First-principles data

When a 2-atom Au cluster on TiN(111), with a full layer of NH in the places of the next N (lowest heaped or upright form) is calculated with r2SCAN+rVV10 (remark: an idealized termination), the shortest Au-Au internuclear distance in the cluster is 2.49 Å, the nearest-neighbor distance to a surface N atom is 2.12 Å, the Bader net charge on the supported cluster (positive = electron-deficient) is -0.23 e, the Hirshfeld-partitioned net spin moment on the supported cluster is 0.0 Bohr magnetons and the cluster–support adhesion energy, E_adh (gas-phase cluster fixed in the adsorbed geometry as reference, positive for binding) is 1.59 eV.